[transition-state theory with Eckart tunneling on PW6B95-D3(BJ)//ωB97X-D3(BJ)] the gas-phase ligand exchange WOCl4 + GeH4 → WH(O)Cl3 + GeH3Cl (remark: not checked against measurements; part of the path wasn't followed, so the barrier may be higher): log10 of the high-pressure-limit rate constant (cm³ molecule⁻¹ s⁻¹) at 100 °C = -25.9, log10 of the high-pressure-limit rate constant (cm³ molecule⁻¹ s⁻¹) at 200 °C = -23.2, log10 of the high-pressure-limit rate constant (cm³ molecule⁻¹ s⁻¹) at 300 °C = -21.4, log10 of the high-pressure-limit rate constant (cm³ molecule⁻¹ s⁻¹) at 400 °C = -20.2
[r2SCAN+rVV10//rev-vdW-DF2] dissociation step *cyclo[CH(SiI)CHCHCHCH] → *C5H5 + *SiI on TiSi2(021) (C49 phase, Si-terminated, axes a < c < b) (remark: the same calculation in rev-vdW-DF2 missed its lab check): barrier height from the adsorbed reactant to the transition state = 0.77 eV
[PBEsol on HSE06 geometries] Hf1 O2 (Pca21, orthorhombic), (Zr_Hf + F_O) complex, charge 0, spin 1/2, on the O site with 3 Hf at a mean 2.10 Å, about C1 symmetry, nucleus: O with 2 Hf at 2.01 to 2.09 Å and 1 Zr at 2.20 Å, 2.2 Å from the atom with the most spin (remark: the electron may be partly the host's own): ¹⁷O hyperfine coupling (A_xx + A_yy + A_zz)/3 = -3.87 MHz, uniaxial hyperfine constant b of the oxygen-17 nucleus (A∥ = a + 2b) = -4.18 MHz, e²qQ/h for ¹⁷O = 1.57 MHz, site spin magnetisation (Voronoi-cell integration) = 0.056 electrons
[HSE06 at r2SCAN's lattice] zinc-blende InP (F-43m), O on P's site next to P on In's site, charge +1, C3v symmetry, local vibrational mode: the highest of 7 found about its light atoms, 2-fold degenerate (remark: further local modes may be missing): harmonic mode frequency ω (64-site supercell, Brillouin zone sampled at one point) = 439 cm⁻¹
[HSE06 on r2SCAN geometries] amorphous In-Ga-Zn-O (In:Ga:Zn = 3:1:2), In atom (neighbours O at 2.11, 2.13, 2.16, 2.22, 2.33 and 2.39 Å; nearest metal Ga at 2.90 Å; 3.64 Å from the defect) at an O vacancy (charge +2; the missing O was bonded to 1 In, 2 Ga and 1 Zn; nearest metals Zn at 2.2 Å, Ga at 2.3 Å, Ga at 2.4 Å, In at 2.5 Å and Zn at 3.4 Å) (remark: such values missed their lab check, which had only other elements; a learned potential made the glass; the sign means little, as η is near 1): C_Q (e²qQ/h) of ¹¹⁵In = -200 MHz, quadrupolar asymmetry parameter η_Q = 0.94
[rev-vdW-DF2] α-cristobalite SiO2(101) with 4.9 single silanols per nm², band of the scissor of CH2 bonded to C and N (mixed with the scissor of CH2 bonded to two C; 3 modes per cell) at the reacting site after the step O-H* + SiMe3(NC4H8) → O-SiMe2(NC4H8)* + CH4, 1.6 nm² cell (remark: not checked against measurements; the product may have lower forms): out-of-plane IR intensity per cell = 1.4 km/mol
[r2SCAN on r2SCAN+rVV10 geometries] ruthenium (0001) bearing a complete H adlayer in the fcc positions, C atom (in a molecule with no bond to the surface; bonded to 2 C and S) of intact adsorbed PhSH, coverage 0.99 per nm²: Bader atomic charge q(C) in the electronic ground state = -0.26 e
[HSE06 on r2SCAN geometries] amorphous In-Ga-Zn oxide (In:Ga:Zn = 5:1:6), O atom (bonded to 2 In and 2 Zn; 3.33 Å from the defect) at an O vacancy (charge 0; the missing O was bonded to 4 Zn; nearest metals Zn at 1.6 Å, Zn at 1.6 Å, Zn at 1.7 Å, Zn at 2.1 Å and Ga at 3.5 Å) (remark: such values missed their lab check; a learned potential made the glass): ¹⁷O C_Q = -2.18 MHz
[r2SCAN+rVV10//rev-vdW-DF2] Si3H8* on Mo3Si(110) (Si-terminated) with 7.4 Br per nm² pre-adsorbed, 1.35 nm² cell (remark: the same calculation in rev-vdW-DF2 missed its lab check on clean surfaces; it may split as it lands): adsorbate binding energy (negative = attractive) = -0.40 eV
[r2SCAN on r2SCAN+rVV10 geometries] adsorbate-free Mo(110), C atom (bonded to H, 2 C and Mo; one of 4 alike) of intact adsorbed Mo(C6H6)2, coverage 0.89 per nm² (remark: partly dissociated, with a bond stretched by over 18%): Bader atomic charge q(C) in the electronic ground state = -0.24 e, q_Bader(C) with the core hole (hole charge included) = -1.19 e, gain in QTAIM electron population of the adsorbate due to the core hole (exaggerates the charge transfer) = 0.85, CLS_max − CLS_min for C 1s over like atoms (initial state) = 0.45 eV
[r2SCAN+rVV10] OH on Se's site in free-standing monolayer WSe2 (2H) under 2% biaxial compression (remark: a lower bound, as the guest's own compounds aren't counted; not checked against measurements): neutral-defect formation energy (tungsten-rich, O from gaseous O2, H from gaseous H2) = -1.40 eV, neutral-defect formation energy (selenium-rich, O from gaseous O2, H from gaseous H2) = -0.61 eV
[DD-RSH-CAM] InAlP2 (P-4m2), Sn on Al's site (remark: a lower state may be missing; a further charge may be stable; this method missed its lab check): highest stable charge q = 1 e